Calculated properties

DD-r2SCAN run on diamond (C), Cᵢ–Hᵢ center, spin state with total moment 1 μB for defect charge 0 and 0 μB for defect charge -1 (remark: such values missed their lab check) finished: spectral width of the emission at T = 0 K (e⁻ capture, initial q = 0) = 0.18 eV, PL band width W(0 K) for hole capture by the -1 state = 0.19 eV
harmonic transition-state theory on rev-vdW-DF2 run on SiCl₄* dissociation into SiCl₃* and Cl* on Si-terminated Mo₃Si(110) with 16.3 preadsorbed O atoms per nm², surface cell area 1.35 nm² (remark: this method missed its lab check on clean surfaces' barriers; the surface itself rearranges; the layer rearranges into a lower form than its reference; the barrier may be too high, as the path starts above the reactants' lowest state; counts from the reactant's rearranged layer; the top may be too high, as its layer is in a higher form than the reactant's; the search may have missed a lower arrangement of the layer; may include a further rebuilding of the surface; the barrier may be too low, as DFT didn't follow the whole path; a lower path may have been missed; may be too fast, as any rise to the separated fragments isn't counted) finished: 200 °C forward rate constant, log10(k/s⁻¹) = -3.5, 300 °C forward rate constant, log10(k/s⁻¹) = -0.6, 400 °C forward rate constant, log10(k/s⁻¹) = 1.4
CCSD(T)//ωB97X-D3(BJ) run on dissociation of TiCl₃(NCO) into TiCl₂(NCO) and Cl in the gas phase (remark: not checked against measurements; some of this molecule's thresholds have a large triples correction) finished: BDE at 0 K = 4.01 eV
transition-state theory on r2SCAN+rVV10 run on a single O adatom on bare NiAl(110) (remark: this method missed its lab check on barriers) finished: jump rate per path along the easiest diffusion direction at 25 °C = 0.00027 s⁻¹, jump rate per path along the easiest diffusion direction at 100 °C = 0.56 s⁻¹, jump rate per path along the easiest diffusion direction at 250 °C = 3300 s⁻¹, jump rate per path along the easiest diffusion direction at 400 °C = 420000 s⁻¹
HSE06 hybrid DFT run on beta-Si₃N₄ (space group P6₃/m), Hg_Si defect, charge 0, spin 1, about Cs symmetry, nucleus: Si with 4 N at 1.71 to 1.74 Å, 4.19 Å from the atom with the most spin, mean of 2 alike (remark: the isotropic part lacks core polarization) finished: ²⁹Si isotropic hyperfine coupling constant = 12.0 MHz, anisotropic HF interaction constant b for ²⁹Si (defined by A∥ = a + 2b) = -0.30 MHz
optB88-vdW//rev-vdW-DF2 run on dissociation of adsorbed CH₃CH₂I into adsorbed CH₂CH₂I and H on CH₂CHCH₂-precovered Rh(111) (3.0 CH₂CHCH₂ per nm²), surface cell area 1.01 nm² (remark: not checked against measurements; the layer rearranges into a higher form than its reference, and a lower one may exist; an adsorbed state may be short-lived) finished: reaction energy relative to isolated adsorbed species, without coadsorbate interactions = 0.45 eV
HSE06 on r2SCAN geometries run on amorphous oxide of Ga and Zn in the atomic ratio 1:2, Zn atom (bonded to 4 O; 3.29 Å from the defect) at interstitial H (charge -1; as a hydroxyl; nearest metals Zn at 2.4 Å, Zn at 2.4 Å, Ga at 2.5 Å, Zn at 2.9 Å and Zn at 3.1 Å) (remark: such values missed their lab check; a learned potential made the glass; metals trap two of the electrons, and in HSE06 such forms are almost never as stable as charge +1; includes a lasting rearrangement of the glass) finished: ⁶⁷Zn C_Q = 19.1 MHz
transition-state theory on rev-vdW-DF2//r2SCAN+rVV10 run on hydroxylated α-cristobalite SiO₂(101) (single silanols, 4.9 OH/nm²), reaction In-O-H* + InMe3 → In-O-InMe2* + CH4 (next cycle's ligand exchange; following O-H* + InMe3 → O-InMe2* + CH4 and then O-InMe2* + H2O → O-InMe(OH)* + CH4 and then O-InMe(OH)* + H2O → O-In(OH)2* + CH4; the grafted In is bonded to one O and one OH of the surface), 1.63 nm² supercell (remark: r2SCAN+rVV10 missed its lab check on barriers; the reference surface relaxed to a lower form; the starting fragment isn't quite the equation's) finished: log10 of the pseudo-first-order rate constant (s⁻¹) for reaction of a free site with the gas at 1 Torr and 100 °C = -0.5, log10 of the pseudo-first-order rate constant (s⁻¹) for reaction of a free site with the gas at 1 Torr and 200 °C = -0.5, log10 of the pseudo-first-order rate constant (s⁻¹) for reaction of a free site with the gas at 1 Torr and 300 °C = -0.6, log10 of the pseudo-first-order rate constant (s⁻¹) for reaction of a free site with the gas at 1 Torr and 400 °C = -0.6, common logarithm of the rate coefficient in s⁻¹ for reaction from the adsorbed state at T = 100 °C = 4.2, common logarithm of the rate coefficient in s⁻¹ for reaction from the adsorbed state at T = 200 °C = 5.9